hafnium zirconium oxide HfZrO4 (Pc), W_Hf, polar orthorhombic phase, Hf and Zr in alternate (001) planes, charge 0, spin 1, about C1 symmetry, nucleus: Zr with 7 O at 2.04 to 2.26 Å, 3.44 Å from the atom with the most spin | hybrid DFT (HSE06) (remark: hardly checked against measurements for such a metal; the isotropic part is numerically unsure by about 3 MHz; the isotropic part lacks core polarization) | ⁹¹Zr principal hyperfine coupling constant of smallest magnitude -6.04 MHz | ⁹¹Zr hyperfine interaction tensor eigenvalue of second-largest magnitude -6.61 MHz | largest-magnitude principal value of the ⁹¹Zr hyperfine tensor -7.31 MHz